DFT results

At the r2SCAN level, La2Pd2Ga4SiGe (Pmn21) (2 + 2 superlattice) (remark: doubtful: the cells may differ in a second way, such as a distortion that only some of them made, so their differences needn't come from the stated change) shows a mean bond length at the Ge site for 5-fold coordination of 2.579 Å. At the PBEsol level, Y2Co3RuSi2Ge2 (Pm) (2:2 superlattice) shows a mean bond length at the Ge site for 5-fold coordination of 2.371 Å and a mean bond length at the Si site for 5-fold coordination of 2.328 Å.